DFT results

- MgZr3H8 in Pm-3m: r²SCAN mass density 4.71 g/cm^3, cohesive energy (E_coh) 3.66 eV atom⁻¹, DOS at EF 0.10 per eV per atom
- BeNaSb in P6₃/mmc: r2SCAN+rVV10 mass density 3.74 g/cm^3, E_hull (compound itself excluded from the hull) 5 meV atom⁻¹, cohesive energy (E_coh) 2.89 eV atom⁻¹; vs measured: density 3.71 g/cm³ (Ni2In type, directly measured density)
- BaSr2As2 in P-3m1: r²SCAN mass density 4.21 g/cm^3, E_hull (compound itself excluded from the hull) -8 meV atom⁻¹, cohesive energy (E_coh) 3.63 eV atom⁻¹
- RuP₄H₄ in C2/m: r²SCAN mass density 3.58 g/cm^3, E_hull (compound itself excluded from the hull) 88 meV atom⁻¹, cohesive energy (E_coh) 3.45 eV atom⁻¹, DOS at EF 0.09 per eV per atom
- MoAlAc₂O₆ in Fm3̄m: r²SCAN mass density 8.89 g/cm^3, cohesive energy (E_coh) 6.49 eV atom⁻¹
- Sr₂RaTeO₆ in Imm2: r²SCAN mass density 6.48 g/cm^3, cohesive energy (E_coh) 4.92 eV atom⁻¹
- Chevrel phase Mo₆HoS₈: r²SCAN mass density 6.09 g/cm^3, E_hull (compound itself excluded from the hull) -23 meV atom⁻¹, DOS at EF 0.37 per eV per atom
- Fe₂CdSiN₄ in Pmn2₁: r²SCAN mass density 5.49 g/cm^3, E_hull (compound itself excluded from the hull) 60 meV atom⁻¹, cohesive energy (E_coh) 4.66 eV atom⁻¹